compound & symmetry & functional & result \\
\hline
CuNbSe$_2$ & P6$_3$mc, No. 186 & r²SCAN & product of resistivity and electron mean free path along the least favourable axis 685 ×10⁻¹⁶ Ω m² \\
La$_4$RhAgAu$_2$ & R$\bar{3}$m, No. 166 & r²SCAN & product of resistivity and electron mean free path along the least favourable axis 15.3 ×10⁻¹⁶ Ω m² \\
ZrIrGa & P$\bar{6}$2m, No. 189 & r²SCAN & product of resistivity and electron mean free path along the least favourable axis 28.6 ×10⁻¹⁶ Ω m² \\
Mg$_5$Zn & Amm2, No. 38 & r²SCAN & product of resistivity and electron mean free path along the least favourable axis 13.8 ×10⁻¹⁶ Ω m² \\
CrPd$_{12}$Pt$_3$ & P4/mmm, No. 123 & r²SCAN & product of resistivity and electron mean free path along the least favourable axis 8.94 ×10⁻¹⁶ Ω m²; spin polarisation of the current -21 % \\
LiEu$_4$Ti$_3$O$_{12}$ & P$\bar{1}$, No. 2 & r²SCAN & product of resistivity and electron mean free path along the least favourable axis 137 ×10⁻¹⁶ Ω m²; spin polarisation of the current 100 % \\
Hf$_3$Fe$_2$Ru & P4/mmm, No. 123 & r²SCAN & product of resistivity and electron mean free path along the least favourable axis 30.2 ×10⁻¹⁶ Ω m² \\
Ni$_3$GaGe$_3$ & R$\bar{3}$, No. 148 & r²SCAN & product of resistivity and electron mean free path along the least favourable axis 23.1 ×10⁻¹⁶ Ω m² \\